Calculated properties

low-density amorphous InGaZnO4 (5.53 g/cm³), O atom (neighbours In at 2.04 Å (which has 5 O), In at 2.10 Å (5 O), In at 2.15 Å (6 O); 3.01 Å from the defect) at an O vacancy holding one H (charge 0; as H on metal; the missing O was bonded to 1 In and 2 Zn; nearest metals Zn at 1.3 Å, Zn at 2.1 Å, In at 2.1 Å, Ga at 3.1 Å and Zn at 3.7 Å) | LAK on r2SCAN geometries (remark: a learned potential made the glass; it may ionize in a larger cell; this form is never the stable one in HSE06) | local s spin magnetization inside the PAW sphere: 0.006 electrons | p-orbital spin population in the atom's PAW sphere: 0.074 electrons
HBr-induced splitting of Ga(OH)2(H2O)-PH2 (GaP model cluster) at its Ga–P bond under aqueous conditions, extra explicit H2O: 3, etchant: 1 mol/L, preassociated, pathway: metal binds incoming ligand first | r2SCAN-D4/SMD//B3LYP-D4 (remark: this method missed its lab check; in ωB97M-V/SMD it lies below a neighboring minimum, so is no barrier from that side; includes the metal's uptake of water; the metal may hold too few waters) | Gibbs energy ΔG of the Ga–P bond-breaking transition state TS3 at 25 °C referenced to infinitely separated reactants: -28.6 kJ mol⁻¹
one Nb atom on free-standing monolayer h-BN with a single B vacancy whose 3 rim atoms are replaced by O | RPBE on r2SCAN+rVV10 geometries (remark: the same calculation in r2SCAN+rVV10 missed its lab check) | −ΔE_ads at the most stable site, relative to the free atom: 1.09 eV | transition-state energy for penetration relative to the free atom: 0.63 eV | energy at the most stable site relative to an adatom on the pristine sheet: -0.63 eV | energy relative to an adatom on the pristine sheet at the transition state for passing through: 1.10 eV
CoPdP (P4/nmm), at the r2SCAN equilibrium geometry | PBEsol | mean Fermi velocity vF: 4.10 ×10⁵ m/s
ZrSi2 (Cmcm), off-center F on the Si site, Si 4c site with nearest-neighbor Si at 2.39 Å | RPBE (remark: not checked against measurements) | ΔEf relative to the most stable F site (Zr-rich limit set by E_f = 0 for a native defect): 0.00 eV | ΔEf relative to the most stable F site (Si-rich limit set by E_f = 0 for a native defect): 0.97 eV | defect formation energy relative to the lowest-energy F site, with chemical potentials halfway between their extremes: 0.00 eV
gas-phase reaction [In(SiMe3)3]2 → 2 In(SiMe3)3 | ωB97M-V//PBE0-D3(BJ) (remark: not checked against measurements) | dissociation enthalpy (T = 298 K): 101.1 kJ mol⁻¹ | Gibbs free energy of reaction at 298 K and 1 bar: 9 kJ mol⁻¹ | Gibbs free energy of reaction at 500 K and 1 bar: -53 kJ mol⁻¹ | Gibbs free energy of reaction at 700 K and 1 bar: -114 kJ mol⁻¹
the reaction CH3CCC(CH3)O* → CH3CCCCH3* + O* on Mo(110) | RPBE//rev-vdW-DF2 (remark: not checked against measurements) | reaction energy with each species adsorbed separately: -1.36 eV
nitrided SiO2 layer on (11-20)-oriented 4H-SiC, N atom (bonded to 1 H at 1.01 Å and 2 Si at 1.73 to 1.75 Å; bonded to the added H; 0.7 Å into the 4H-SiC from the interface) at a Si vacancy with added 4 H (charge 0; 1.9 Å into the 4H-SiC from the interface) in a stack | PBEsol ΔSCF on HSE06 geometries (remark: atoms' shifts narrowly missed their lab check; one small model of the interface) | N 1s binding energy relative to the 4H-SiC valence band maximum, calibrated to one measured line: 397.24 eV
Ge (Fd-3m), cleavage through a sheet of interstitial H in the (111) plane, 7.16 H per nm² or 1 per primitive cell of the plane, neutral cell, cut between atomic planes 2.46 Å apart, with H on the relaxed surface after cleaving | r2SCAN | electron work function (of the face with H): 4.30 eV
t-phase ZrO2 (P42/nmc) with 6.25% Gd (cation-site basis) and 1.56% compensating O vacancies (O-site basis), εxx = εyy = 0% referred to the polar phase's (001) plane, this phase's own lowest-energy orientation, one SQS realization, Zr30Gd2O63 | HSE06 on r2SCAN+rVV10 geometries (remark: the same calculation in r2SCAN+rVV10 missed its lab check) | total energy relative to the ferroelectric orthorhombic (Pca2_1) film: 14.6 meV per formula unit
SiH2(NHtBu)2 adsorbed on bare Cu(111), molecular adsorbate, areal density 0.67 nm⁻² | r2SCAN+rVV10 (remark: this method missed its lab check) | adsorption energy, negative when adsorption is favourable: -1.71 eV
zinc-blende SiGe (F-43m), C on Si's site next to a vacancy of Si, an ordered alloy, net spin 0 μB at charge 0 and 1 μB at charge -1 | DD-r2SCAN (remark: the same atoms are lower as another defect; the spin is unsure; a lower electronic state was found; such values missed their lab check) | Franck–Condon relaxation energy in charge state 0 after a vertical transition from charge state -1: 0.20 eV | Huang–Rhys factor for lattice relaxation after the charge-state change -1 → 0, evaluated in charge state 0: 20 | effective phonon frequency ħΩ for charge state 0 in the 0/-1 configuration coordinate diagram: 10 meV | Franck–Condon relaxation energy in charge state -1 after a vertical transition from charge state 0: 0.15 eV | Huang–Rhys factor for lattice relaxation after the charge-state change 0 → -1, evaluated in charge state -1: 16 | effective phonon frequency ħΩ for charge state -1 in the 0/-1 configuration coordinate diagram: 9 meV
crystalline LaF3 (P-3c1), etch reaction LaF3(s) + 2 H(Me2amd)(g) → LaF(Me2amd)2(g) + 2 HF(g) (Me2amd = N,N'-dimethylacetamidinate) | RPBE//r2SCAN+rVV10 (remark: only r2SCAN+rVV10 has a lab check's verdict) | overall energy of reaction per atom etched: 3.75 eV
elementary step RuH(PF3)2* + * → Ru(PF3)2* + H* on RuAl(100) with Al termination | optB88-vdW//rev-vdW-DF2 (remark: this method puts whole depositions too far uphill) | reaction energy with each species adsorbed separately: 0.27 eV
amorphous In-Zn oxide (In:Zn = 1:1), O atom (bonded to 3 In and 1 Zn; 3.54 Å from the defect) at interstitial H (charge -1; as a hydroxyl; nearest metals In at 2.6 Å, In at 2.6 Å, Zn at 2.7 Å, In at 2.7 Å and In at 2.9 Å) | LAK on r2SCAN geometries (remark: such values missed their lab check; a learned potential made the glass; it may ionize in a larger cell; metals trap two of the electrons, and in HSE06 such forms are almost never as stable as charge +1) | ¹⁷O quadrupolar coupling constant C_Q: 3.86 MHz
Si(001)–SiO2 interface, added N atom (bonded to 3 Si at 1.81 to 1.82 Å; 4.2 Å into the Si from the interface) at N on Si's site with added H (charge 0; 3.5 Å into the Si from the interface) in a stack | PBEsol ΔSCF on HSE06 geometries (remark: atoms' shifts narrowly missed their lab check; one small model of the interface) | N 1s peak position in binding energy (zero at the Si VBM, one-point experimental calibration): 397.57 eV